First-principles data

[r²SCAN] tetragonal CaRh2ZnP(111) (P4/nmm): work function = 3.92 eV
[r²SCAN] FeSi-type OsSi(110) (P213): work function = 5.34 eV